Calculated properties

At the r2SCAN+rVV10 level, pyrrole adsorbed on α-cristobalite SiO2(101) with 2.4 OSiMe3 and 2.4 OH per nm² (coverage 0.61 per nm², intact) (remark: one of several forms of this termination) shows a shortest hydrogen bond (N-H···O, from the adsorbate's H to the acceptor) of 2.01 Å.